First-principles data

[GW (G0W0@PBE)] ordered NaMg0.5Hg0.5F3 (R3, #146), +0.5% uniaxial strain along [1-100]: theoretical VBM–CBM gap = 6.03 eV
[r2SCAN] ordered TiW0.5Mo0.5C2 (P2/m, #10): ΔHf = -0.57 eV per atom